{"compound": "bare W(110)", "system": "reaction Mo(cht)(CO)3 → C10H7MoO3* + H* (by C-H scission; Mo(cht)(CO)3 = tricarbonyl(cycloheptatriene)molybdenum) at a full inhibitor layer of 3-hexyne (bound by hexyne → C6H9* + ½ H2; 3.4 per nm²), 1.48 nm² cell", "method": "rev-vdW-DF2//r2SCAN+rVV10", "remark": "not checked against measurements; the top may be a constrained point on the way into the layer", "transition-state energy referenced to the reactants at infinite separation [eV]": 2.69}
{"compound": "clean TiN(100) surface", "system": "reaction [C6H6N]* + InCp → C5H5* + [C6H6N]In (InCp = (cyclopentadienyl)indium) at a full inhibitor layer of aniline (bound by aniline → C6H6N* + ½ H2; 4.5 per nm²), 1.78 nm² supercell", "method": "r2SCAN+rVV10", "remark": "not checked against measurements; from a constrained structure, not a true saddle", "transition-state energy referenced to the reactants at infinite separation [eV]": 3.70}
{"compound": "amorphous SiO2 film surface with an areal OH density of 4.1/nm²", "system": "reaction [C2H3O2]* + Mo(MeCp)(CO)2(NO) → [C2H3O2]Mo(MeCp)(CO)(NO)* + CO (Mo(MeCp)(CO)2(NO) = dicarbonyl(methylcyclopentadienyl)(nitrosyl)molybdenum) at a full inhibitor layer of acetic acid (bound by AcOH + OH* → C2H3O2* + H2O; 3.4 per nm²), less one molecule per cell,, 1.45 nm² supercell", "method": "ωB97M-V//r2SCAN+rVV10", "remark": "not checked against measurements; from a constrained structure, not a true saddle; one patch of a glass that a learned potential made; the slab has a lower form", "transition-state energy referenced to the reactants at infinite separation [eV]": 0.57, "activation barrier from the adsorbed state [eV]": 1.43}
{"compound": "bare Ru(0001) surface", "system": "reaction Ru(tmm)(CO)3 → Ru(tmm)(CO)2* + CO* (Ru(tmm)(CO)3 = tricarbonyl(trimethylenemethane)ruthenium) at a full inhibitor layer of 1-octanethiol (bound by OctSH → C8H17S* + ½ H2; 5.7 per nm²), 1.57 nm² supercell", "method": "rev-vdW-DF2//r2SCAN+rVV10", "remark": "not checked against measurements; a higher saddle may lie on the way; an unconfirmed saddle; the inhibitors move aside, over an unknown barrier", "transition-state energy referenced to the reactants at infinite separation [eV]": 2.47, "activation barrier from the adsorbed state [eV]": 2.72, "shift of the transition-state energy by the inhibitor, inhibited less uninhibited surface, each at its best site [eV]": 5.80}
{"compound": "amorphous HfO2 film surface with an areal OH density of 6.7/nm²", "system": "reaction [C6H6N]* + HfCpCl3 → Cl* + [C6H6N]Hf(C5H5)Cl2 (HfCpCl3 = trichloro(cyclopentadienyl)hafnium) at a full inhibitor layer of aniline (bound by aniline + OH* → C6H6N* + H2O; 4.2 per nm²), less one molecule per cell,, 1.19 nm² supercell", "method": "r2SCAN+rVV10", "remark": "not checked against measurements; from a constrained structure, not a true saddle; one patch of a glass that a learned potential made", "transition-state energy referenced to the reactants at infinite separation [eV]": 0.13, "activation barrier from the adsorbed state [eV]": 0.91}
{"compound": "bare Cu(111)", "system": "reaction [C4H11O3Si]* + HfCp(NMe2)3 → NMe2* + [C4H11O3Si]Hf(C5H5)(NMe2)2* (HfCp(NMe2)3 = (cyclopentadienyl)tris(dimethylamido)hafnium) at a full inhibitor layer of butyltrihydroxysilane (bound by Si(nBu)(OH)3 → SiC4H11O3* + ½ H2; 5.4 per nm²), 1.48 nm² cell", "method": "r2SCAN+rVV10", "remark": "not checked against measurements; a surface atom is drawn up, over an unknown barrier; an inhibitor lifts off the surface, over an unknown barrier; from a constrained structure, not a true saddle; the reference layer relaxed to a lower form", "transition-state energy referenced to the reactants at infinite separation [eV]": 3.93, "activation barrier from the adsorbed state [eV]": 4.51}